According to DD-RSH-CAM, In$_4$Al$_3$P$_6$Sb in Cm, monoclinic has a computed E$_{gap}$ of 1.8 eV.

According to HSE06, ScPt$_5$P in P4/mmm, tetragonal has a formation enthalpy of -1.0 eV per atom.

At the r2SCAN level, CaScCuTe3 in Cmcm shows a lowest zone-center optical phonon frequency (negative if imaginary) of 44.87 1/cm.

At the LDA level, SrPd$_2$Au in R-3m, rhombohedral shows a DOS within ~0.2 eV of E$_F$ of 0.415 states/eV per atom and an average electron speed at the Fermi level of 7.121 10⁵ m/s.